Computed values

compound  case  theory  remark  Fe 3d contribution to the orbital from which the electron is removed in vertical ionisation [%]  C 2p contribution to the orbital from which the electron is removed in vertical ionisation [%]  O 2p contribution to the orbital from which the electron is removed in vertical ionisation [%]  C 2s contribution to the orbital from which the electron is removed in vertical ionisation [%]  Fe 4s contribution to the orbital from which the electron is removed in vertical ionisation [%]  fraction of the vertically ionized orbital outside the occupied free-atom shells [%]
gaseous Fe(CO)3(PF3)  name: tricarbonyl(trifluorophosphine)iron  ωB97M-V//ωB97X-D3(BJ)  a ground state's spin is unsure  53  16  8  6  5  4